ZnRh$_{3}$Sm$_{2}$ (20$\bar{2}$5) (R$\bar{3}$m) | DFT (r2SCAN) | γ$_{surf}$ 1.54 J/m2
PrPt2In6Sn (I4/mmm), (105) surface | RPBE | γ$_{surf}$ 0.55 J/m2
VS$_{2}$I$_{2}$ (10$\bar{1}$) (P$\bar{1}$) | r²SCAN+D4 | γ$_{surf}$ 0.20 J/m2
SnGa$_{4}$Sb$_{2}$Se (100) (I$\bar{4}$2m) | r²SCAN+rVV10 | γ$_{surf}$ 0.69 J/m2
Cu$_{2}$VO$_{7}$P (010) (Cc) | r²SCAN+U+rVV10 (remark: perhaps lowered by a distortion) | γ$_{surf}$ 0.81 J/m2
PtTi$_{6}$Sb (110) (Pm$\bar{3}$) | DFT (r2SCAN) | γ$_{surf}$ 2.02 J/m2
OsSb (0001) (P6$_{3}$/mmc) | DFT (r2SCAN) | γ$_{surf}$ 1.00 J/m2
Co$_{3}$Fe$_{2}$Mn (102) (P4/mmm) | DFT (r2SCAN) | γ$_{surf}$ 2.79 J/m2
Ta$_{3}$Si (101) (P4$_{2}$/n) | r²SCAN+rVV10 | γ$_{surf}$ 3.15 J/m2
Ca$_{2}$ZnP$_{2}$O$_{8}$ (001) (P$\bar{1}$) | DFT (r2SCAN) | γ$_{surf}$ 0.44 J/m2
BiAsS$_{3}$ (010) (Pna2$_{1}$) | DFT (r2SCAN) | γ$_{surf}$ 0.27 J/m2
NiLaSb$_{2}$ (001) (P4/nmm), NSP calculation | r²SCAN+rVV10 | γ$_{surf}$ 1.11 J/m2
Zn$_{3}$Dy$_{5}$ (103) (I4/mcm) | DFT (r2SCAN) | γ$_{surf}$ 1.21 J/m2
HgTi$_{11}$B$_{24}$ (10$\bar{1}$1) (R$\bar{3}$m) | DFT (r2SCAN) | γ$_{surf}$ 2.59 J/m2
Ti$_{4}$Zr$_{4}$CdPb$_{7}$O$_{24}$ (001) (Fmm2) | DFT (r2SCAN) | γ$_{surf}$ 0.66 J/m2
TaNb2B4 (Immm), (112) surface | DFT (r2SCAN) | γ$_{surf}$ 2.76 J/m2
Y4SiN3 (P63/mmc), (21-30) surface | DFT (r2SCAN) | γ$_{surf}$ 1.37 J/m2
AlGa$_{2}$Hf$_{2}$ (151) (Fdd2) | DFT (r2SCAN) | γ$_{surf}$ 1.80 J/m2
Sc$_{3}$Se (001) (Cmcm) | DFT (r2SCAN) | γ$_{surf}$ 1.17 J/m2
NbTa$_{6}$ (21$\bar{3}$1) (R$\bar{3}$) | DFT (r2SCAN) | γ$_{surf}$ 2.53 J/m2
Mo$_{4}$Nb$_{3}$Ti$_{2}$ (11$\bar{2}$0) (P$\bar{3}$m1) | DFT (r2SCAN) | γ$_{surf}$ 2.44 J/m2
Ti$_{8}$GaLa$_{7}$Sb$_{8}$O$_{48}$ (10$\bar{1}$0) (P312) | DFT-PBEsol (remark: may be polar) | γ$_{surf}$ 1.33 J/m2
NbHfB$_{3}$ (010) (Cmcm) | DFT (r2SCAN) | γ$_{surf}$ 3.45 J/m2
GaZnAg$_{4}$ (111) (Pnma) | RPBE | γ$_{surf}$ 0.63 J/m2
BiIn$_{2}$P (101) (I$\bar{4}$2d) | r²SCAN+rVV10 | γ$_{surf}$ 0.68 J/m2
BiZr (041) (Cmcm) | DFT (r2SCAN) | γ$_{surf}$ 0.84 J/m2
NbHf$_{2}$C$_{2}$ (010) (C2/c) | DFT (r2SCAN) | γ$_{surf}$ 2.73 J/m2
MgY$_{3}$O (221) (Pm$\bar{3}$m) | r²SCAN+rVV10 | γ$_{surf}$ 1.30 J/m2
magnesium telluride (211) (F$\bar{4}$3m) | DFT (r2SCAN) | γ$_{surf}$ 0.54 J/m2
Ga$_{7}$Na$_{2}$Ge (100) (P$\bar{4}$m2) | r²SCAN+rVV10 | γ$_{surf}$ 0.73 J/m2
K2ZnSiTe4 (I-42m), (100) face | r²SCAN+rVV10 | γ$_{surf}$ 0.33 J/m2
Au$_{4}$Bi$_{2}$O$_{5}$ (001) (Pnna) | DFT (r2SCAN) | γ$_{surf}$ 0.52 J/m2